Calculated properties

- amorphous SiO$_{2}$ surface with an OH density of 4.1 nm⁻², reaction Ru(tmm)(CO)3 → Ru(tmm)(CO)2* + CO (Ru(tmm)(CO)3 = tricarbonyl(trimethylenemethane)ruthenium) at a full inhibitor layer of methanesulfonic acid (bound by MeSO3H + OH* → CH3SO3* + H2O; 3.4 per nm²), less one molecule per cell,, lateral cell area: 1.45 nm²: r²SCAN+rVV10 (remark: not checked against measurements; one patch of a glass that a learned potential made; the slab has a lower form) transition-state energy (relative to the separated reactants) 1.20 eV, activation barrier (from the adsorbed state) 2.04 eV, shift of the transition-state energy by the inhibitor (inhibited less uninhibited surface, each at its best site) 0.17 eV